crystal, case, method, remark, isotropic ²⁵Mg hyperfine coupling a [MHz], axial ²⁵Mg hyperfine coupling b (A∥ = a + 2b) [MHz]
rock-salt MgO, "complex of F incorporated on the O sublattice and Ga incorporated on the Mg sublattice (F(O)–Ga(Mg)), charge +1, spin 1/2, about C4v symmetry, nucleus: Mg with 6 O at 2.07 to 2.11 Å, 4.24 Å from the atom with the most spin, mean of 4 alike", hybrid DFT (HSE06), this charge is never the stable one; the isotropic part lacks core polarization, -4.72, -0.31